DFT results

- intact Ga–O bond close to the SiO2/polar-face GaN interface, 0.0 Å into the GaN from interface 1, the Ga face, (0001), of GaN against SiO2, total charge 0, reaction: among the atoms of Ga-O + HF, a step that breaks Ga-O, Ga-F and O-H and forms Ga-F, Ga-O and O-H: r2SCAN meta-GGA (remark: one path at one site in one model; may include a change elsewhere in the stack; not checked against measurements) reaction energy ΔE_r (E_FS − E_IS) -0.66 eV